{"compound": "host O atom near the interface of a-HfO₂ on a-InGa₃Zn₂O₈", "system": "3.0 Å into the amorphous HfO2 from interface 2, total charge +1, reaction: O-H → H on another O, sought towards the channel's middle", "method": "DFT-r2SCAN", "remark": "one path at one site in one model; not checked against measurements", "activation energy of the forward reaction [eV]": 1.31, "reverse barrier [eV]": 1.19, "energy of reaction (final minus initial state) [eV]": 0.13}
{"compound": "threefold-coordinated Si atom with one dangling bond and three O neighbours, near the interface between SiO₂ and Si₀.₇₅Ge₀.₂₅(001) strained to the Si lattice", "system": "3.6 Å into the amorphous SiO2 from interface 2, total charge 0, reaction: Si-Cl + H2O → Si-OH + HCl", "method": "RPBE", "remark": "one path at one site in one model; the reactants have a lower arrangement; not checked against measurements", "activation energy of the forward reaction [eV]": 1.00, "energy of reaction (final minus initial state) [eV]": -0.25}
{"compound": "•N=Si2 center near the interface of Si₃N₄ on Si(001)", "system": "0.0 Å into the Si from interface 2, total charge +1, reaction: among the atoms of N-H + H in a bond of the channel, a step that breaks Si-H and Si-H and forms Si-Si and N-H", "method": "DFT-HSE06", "remark": "one path at one site in one model; a more direct path may be much lower; the reactants have a lower arrangement; this method missed its lab check", "activation energy of the forward reaction [eV]": 0.53}
{"compound": "an As dangling bond (backed by one As, one Ga and one In) near the interface of Al2O3 on As-terminated In0.5Ga0.5As(001)", "system": "1.4 Å into the In0.5Ga0.5As from interface 2, the lower As-terminated (001) face of In0.5Ga0.5As against Al2O3, total charge +1, reaction: As-H + H on an anion → bare As + H2", "method": "DFT-HSE06", "remark": "one path at one site in one model; the bonds that change differ from those named; more than one step, with one saddle converged; not checked against measurements", "activation energy of the forward reaction [eV]": 1.04}
{"compound": "regular zinc-oxygen bond near the interface of amorphous Al₂O₃ on amorphous InGaZn₄O₇", "system": "0.2 Å into the amorphous Al2O3 from interface 1, total charge 0, reaction: Zn-O + H2 → Zn-H + H-O", "method": "r2SCAN+rVV10", "remark": "one path at one site in one model; not checked against measurements", "activation energy of the forward reaction [eV]": 1.63, "reverse barrier [eV]": 0.37, "energy of reaction (final minus initial state) [eV]": 1.26}
{"compound": "threefold-coordinated C atom on a top-layer Si site (three C neighbors, one dangling bond) near the polar 4H-SiC/SiO₂ interface in model 4", "system": "0.9 Å into the 4H-SiC from interface 1, the Si face, (0001), of 4H-SiC against SiO2, total charge 0, reaction: C-H + HF → C-F + H2", "method": "r2SCAN+rVV10", "remark": "one path at one site in one model; an end point may not be fully relaxed; more than one step, with one saddle converged; a lower spin state wasn't relaxed; not checked against measurements", "activation energy of the forward reaction [eV]": 3.93, "reverse barrier [eV]": 2.97}
{"compound": "V_O defect in the interface region of a-Al₂O₃ on a-In₃GaZn₂O₈", "system": "2.6 Å into the amorphous In3GaZn2O8 from interface 1, total charge +1, reaction: H in the O vacancy → the vacancy + H on a nearby anion", "method": "HISS", "remark": "one path at one site in one model; an end point may not be fully relaxed; more than one step, with one saddle converged; not checked against measurements", "activation energy of the forward reaction [eV]": 1.59}
{"compound": "a regular O atom near the interface of amorphous Al2O3 on bixbyite In2O3(001)", "system": "0.0 Å into the amorphous Al2O3 from interface 2, total charge +1, reaction: O-H → H on another O, sought towards the channel's middle", "method": "DFT-r2SCAN", "remark": "one path at one site in one model; not checked against measurements", "activation energy of the forward reaction [eV]": 0.11}
{"compound": "a Si dangling bond (backed by three Si) near the interface of HfSiO4 on Si(001)", "system": "0.6 Å into the Si from interface 1, the upper (001) face of Si against HfSiO4, total charge 0, reaction: Si• + HF → Si-F + H", "method": "DFT-HSE06", "remark": "one path at one site in one model; the released atom ends up bonded, not free; more than one step, with one saddle converged; not checked against measurements", "activation energy of the forward reaction [eV]": 1.25, "reverse barrier [eV]": 0.44}
{"compound": "near-interface Ga dangling bond backed by three N, Si₃N₄ on GaN(11̄00)", "system": "0.7 Å into the GaN from interface 1, total charge 0, reaction: Ga• + H2 → Ga-H + H", "method": "r2SCAN+rVV10", "remark": "one path at one site in one model; a doubtful saddle; no saddle lies above both ends; not checked against measurements", "activation energy of the forward reaction [eV]": 1.08}
{"compound": "V_O defect in the interface region of a-Al₂O₃ on a-InGa₃Zn₂O₈", "system": "1.7 Å into the amorphous InGa3Zn2O8 from interface 2, total charge +1, reaction: H in the O vacancy → the vacancy + H on a nearby anion", "method": "DFT-r2SCAN", "remark": "one path at one site in one model; an end point may not be fully relaxed; not checked against measurements", "activation energy of the forward reaction [eV]": 1.69}
{"compound": "an O vacancy near the interface of SiO2 on the polar faces of GaN", "system": "0.7 Å into the amorphous SiO2 from interface 1, the Ga face, (0001), of GaN against SiO2, total charge +2, reaction: H in the O vacancy + H on a nearby anion → the vacancy + H2", "method": "DFT-r2SCAN", "remark": "one path at one site in one model; the reactants have a lower arrangement; not checked against measurements", "activation energy of the forward reaction [eV]": 1.59, "energy of reaction (final minus initial state) [eV]": 0.60}
{"compound": "an O vacancy near the interface of amorphous HfO2 on amorphous SiO2", "system": "2.7 Å into the amorphous HfO2 from interface 1, total charge +2, reaction: H in the O vacancy + H on a nearby anion → the vacancy + H2", "method": "DFT-HSE06", "remark": "one path at one site in one model; not checked against measurements", "activation energy of the forward reaction [eV]": 1.26, "reverse barrier [eV]": 0.24, "energy of reaction (final minus initial state) [eV]": 1.02}
{"compound": "near-interface C dangling bond backed by three Si, Al₂O₃ on 4H-SiC(0001)", "system": "1.0 Å into the 4H-SiC from interface 2, the C face, (000-1), of 4H-SiC against Al2O3, total charge +1, reaction: C-H → bare C + H in a nearby bond", "method": "HISS", "remark": "one path at one site in one model; the same calculation in HSE06 missed its lab check", "activation energy of the forward reaction [eV]": 2.81}
{"compound": "V_O defect in the interface region of a-SiO₂ on a-InGaZnO₄", "system": "0.7 Å into the amorphous InGaZnO4 from interface 2, total charge +1, reaction: H in the O vacancy → the vacancy + H on a nearby anion", "method": "HISS", "remark": "one path at one site in one model; the reactants have a lower arrangement; not checked against measurements", "activation energy of the forward reaction [eV]": 1.57}
{"compound": "V_O defect in the interface region of a-Al₂O₃ on a-InGaZnO₄", "system": "1.2 Å into the amorphous Al2O3 from interface 1, total charge +2, reaction: H in the O vacancy + H on a nearby anion → the vacancy + H2", "method": "DFT-HSE06", "remark": "one path at one site in one model; may include a change elsewhere in the stack; not checked against measurements", "activation energy of the forward reaction [eV]": 1.15, "reverse barrier [eV]": 0.08, "energy of reaction (final minus initial state) [eV]": 1.07}
{"compound": "dangling bond on an N atom bonded to three Ga, near SiO₂/polar-Al₀.₂₅Ga₀.₇₅N interfaces", "system": "0.9 Å into the Al0.25Ga0.75N from interface 2, the N face, (000-1), of Al0.25Ga0.75N against SiO2, total charge 0, reaction: N• + H2 → N-H + H", "method": "r2SCAN+rVV10", "remark": "one path at one site in one model; a route with other bond changes is lower; a higher saddle may be missing; not checked against measurements", "activation energy of the forward reaction [eV]": 1.12, "reverse barrier [eV]": 1.46}
{"compound": "near-interface Ga dangling bond backed by three N, Al₂SiO₅ on GaN(0001)", "system": "0.9 Å into the GaN from interface 1, the Ga face, (0001), of GaN against Al2SiO5, total charge 0, reaction: Ga• + H2 → Ga-H + H", "method": "LC-ωPBE", "remark": "one path at one site in one model; the released atom ends up bonded, not free; not checked against measurements", "activation energy of the forward reaction [eV]": 0.51}
{"compound": "regular silicon-oxygen bond near the interface of amorphous La₂O₃ on amorphous SiO₂", "system": "2.7 Å into the amorphous SiO2 from interface 1, total charge 0, reaction: Si-O + H2O → Si-OH + H-O", "method": "RPBE", "remark": "one path at one site in one model; more than one step, with one saddle converged; not checked against measurements", "activation energy of the forward reaction [eV]": 0.25, "reverse barrier [eV]": 1.66}
{"compound": "oxygen vacancy (V_O) in the vicinity of the Al₂O₃/GaN(0001) interface", "system": "1.1 Å into the amorphous Al2O3 from interface 1, the Ga face, (0001), of GaN against Al2O3, total charge 0, reaction: the O vacancy + H2 → 2 H on its cations", "method": "DFT-HSE06", "remark": "one path at one site in one model; not checked against measurements", "activation energy of the forward reaction [eV]": 0.40, "reverse barrier [eV]": 1.92, "energy of reaction (final minus initial state) [eV]": -1.51}
{"compound": "oxygen vacancy (V_O) in the vicinity of the HfO₂/Si(001) interface", "system": "0.3 Å into the amorphous HfO2 from interface 1, the upper (001) face of Si against HfO2, total charge 0, reaction: among the atoms of the O vacancy + H2, a step that breaks Si-H, Si-H and O-Hf and forms Si-H and Si-H", "method": "DFT-HSE06", "remark": "one path at one site in one model; a more direct path may be much lower; not checked against measurements", "activation energy of the forward reaction [eV]": 1.16, "reverse barrier [eV]": 0.85}
{"compound": "a Ga dangling bond (backed by three As) near the interface of HfO2 on GaAs(110)", "system": "1.0 Å into the GaAs from interface 1, the upper (110) face of GaAs against HfO2, total charge 0, reaction: Ga• + H2 → Ga-H + H", "method": "r2SCAN+rVV10", "remark": "one path at one site in one model; the H2 is bound to the site; the released atom ends up bonded, not free; not checked against measurements", "activation energy of the forward reaction [eV]": 0.72}
{"compound": "unsaturated bond on a Si atom bonded to three N atoms, close to the interface of Si₃N₄ on the polar faces of Al₀.₂₅Ga₀.₇₅N", "system": "5.1 Å into the amorphous Si3N4 from interface 2, the N face, (000-1), of Al0.25Ga0.75N against Si3N4, total charge 0, reaction: Si• + HF → Si-F + H", "method": "r2SCAN+rVV10", "remark": "one path at one site in one model; the start was held apart, and is no minimum; a higher saddle may be missing; more than one step, with one saddle converged; the path dips below its start; not checked against measurements", "activation energy of the forward reaction [eV]": 0.13}
{"compound": "an O vacancy near the interface of amorphous ZrO2 on amorphous SiO2", "system": "0.3 Å into the amorphous ZrO2 from interface 1, total charge 0, reaction: the O vacancy + H2 → 2 H on its cations", "method": "DFT-HSE06", "remark": "one path at one site in one model; the H2 is bound to the site; the reactants have a lower arrangement; not checked against measurements", "activation energy of the forward reaction [eV]": 0.15, "energy of reaction (final minus initial state) [eV]": -1.15}
{"compound": "V_O defect in the interface region of a-HfO₂ on a-Al₂O₃", "system": "0.1 Å into the amorphous Al2O3 from interface 1, total charge +1, reaction: H in the O vacancy → the vacancy + H on a nearby anion", "method": "DFT-HSE06", "remark": "one path at one site in one model; not checked against measurements", "activation energy of the forward reaction [eV]": 2.07, "reverse barrier [eV]": 0.13, "energy of reaction (final minus initial state) [eV]": 1.94}
{"compound": "host O atom near the interface of a-HfO₂ on a-In₃GaZn₂O₈", "system": "1.6 Å into the amorphous In3GaZn2O8 from interface 2, total charge +1, reaction: O-H → H on another O, sought towards the channel's middle", "method": "HISS", "remark": "one path at one site in one model; a doubtful saddle; no saddle lies above both ends; the reactants have a lower arrangement; not checked against measurements", "activation energy of the forward reaction [eV]": 0.33}
{"compound": "Si4O5N2 on Si(001)", "system": "Si dangling bond (backed by three Si, a model of the Pb1 centre) near the interface, 1.0 Å into the Si from interface 2, total charge 0, reaction: Si-H → bare Si + H on a nearby anion", "method": "RPBE", "remark": "one path at one site in one model; the same calculation in HSE06 missed its lab check", "activation energy of the forward reaction [eV]": 1.69}
{"compound": "dangling bond of Si3≡Si• type near the Si(001)/Al₂O₃ interface", "system": "0.9 Å into the Si from interface 1, the upper (001) face of Si against Al2O3, total charge 0, reaction: Si-H + H2O → Si-OH + H2", "method": "DFT-HSE06", "remark": "one path at one site in one model; a route with other bond changes is lower; an end point may not be fully relaxed; more than one step, with one saddle converged; not checked against measurements", "activation energy of the forward reaction [eV]": 0.63}
{"compound": "an O vacancy near the interface of amorphous HfO2 on monolayer WS2", "system": "1.1 Å into the amorphous HfO2 from interface 1, total charge +2, reaction: H in the O vacancy + H on a nearby anion → the vacancy + H2", "method": "r2SCAN+rVV10", "remark": "one path at one site in one model; may include a change elsewhere in the stack; the reactants have a lower arrangement; not checked against measurements", "activation energy of the forward reaction [eV]": 1.06, "energy of reaction (final minus initial state) [eV]": -0.07}
{"compound": "Ga DB (Sb_2O back-bonded) near Al₂O₃/GaSb(001) with Ga termination", "system": "0.2 Å into the GaSb from interface 1, the upper cation-terminated (001) face of GaSb against Al2O3, total charge 0, reaction: Ga• + H2 → Ga-H + H", "method": "RPBE", "remark": "one path at one site in one model; the released atom ends up bonded, not free; not checked against measurements", "activation energy of the forward reaction [eV]": 1.26}
{"compound": "a Ge dangling bond (backed by three Ge) near the interface of GeO2 on Ge(001)", "system": "0.9 Å into the Ge from interface 1, total charge 0, reaction: Ge-H + HF → Ge-F + H2", "method": "DFT-r2SCAN", "remark": "one path at one site in one model; not checked against measurements", "activation energy of the forward reaction [eV]": 1.70, "reverse barrier [eV]": 1.42, "energy of reaction (final minus initial state) [eV]": 0.28}
{"compound": "regular O atom near the interface of amorphous Al2O3 on β-Ga2O3(-201)", "system": "1.0 Å into the amorphous Al2O3 from interface 2, total charge +1, reaction: O-H → H on another O, sought towards the channel's middle", "method": "DFT-r2SCAN", "remark": "one path at one site in one model; not checked against measurements", "activation energy of the forward reaction [eV]": 0.80, "reverse barrier [eV]": 0.50, "energy of reaction (final minus initial state) [eV]": 0.30}